First-principles data

amorphous In-Ga oxide (In:Ga = 1:1), In atom (with a share of the trapped electrons; neighbours O at 2.14, 2.23 and 2.24 Å; nearest metal In at 2.93 Å; 2.0 Å from the defect) at an O vacancy with one H 3.7 Å away (charge -1; as H on metal; the missing O was bonded to 1 In and 2 Ga; the metals nearest to the vacant site are In at 1.5 Å, In at 2.0 Å, In at 2.4 Å, In at 3.3 Å and Ga at 3.3 Å) by HSE06 ΔSCF on r2SCAN geometries (remark: not checked against measurements; a learned potential made the glass; it may ionize in a larger cell; metals trap two of the electrons, and in HSE06 such forms are almost never as stable as charge +1; without the cell's charged background, about 0.2 eV higher per unit of positive charge) => indium 3d core-level binding energy minus its mean value in the film without defects -0.71 eV